Simulation summary

| formula | symmetry | method | result |
|---|---|---|---|
| MgSnP | C2/m, monoclinic | DFT-HSE06 | theoretical band-gap energy 0.3 eV |
| Mg$_{2}$Pd$_{3}$In | P$\bar{3}$m1, trigonal | DFT-r2SCAN | σ$_{abs}$/V for a small spherical nanoparticle in water at λ = 400–700 nm 37 μm²/μm³; σ$_{abs}$/V for a small spherical nanoparticle in water at λ = 700–1350 nm 2.1 μm²/μm³ |
| RbK2TcO4 | I-42m | DFT-r2SCAN | energy above hull (E$_{hull}$) 10 meV per atom; cohesive energy 4.22 eV/atom; mass density 3.52 g/cm^3 |
| La$_{3}$IrPd$_{2}$ | Cmmm, orthorhombic | DFT-r2SCAN | enthalpy of formation -0.8 eV/atom |
| KBiGeTe3 | P3m1 | r2SCAN+rVV10 | shortest Ge–Te distance 2.91 Å; shortest Bi–Te distance 3.14 Å; shortest K–Te distance 3.48 Å |
| Ca2Ag3Zn | Cm | DFT-r2SCAN | stiffness coefficient c$_{46}$ 4.9 GPa |
| Hf3Zr2Co2 | C2/m | DFT-r2SCAN | volume 19 Å³ per atom |
| YSc$_{2}$ZrN$_{4}$ | P2/m, monoclinic | DFT-r2SCAN | L* 40; CIELAB a* -8; CIELAB b* -25; chroma in the CIE L*a*b* colour space 27 |